Simulation summary

Calculations on oxygen vacancy containing a single hydrogen atom, low-density amorphous InGaZnO4, 4.75 g/cc (H bound to Ga/In at 1.65/1.97 Å, q = +1, no O closer to H than the one at 2.59 Å) with r²SCAN (remark: a learned potential made the glass; this method's wavenumbers just missed their lab check) yield a highest H vibrational frequency in the harmonic approximation of 1732 cm^-1 and a QB(H) of -0.47 e.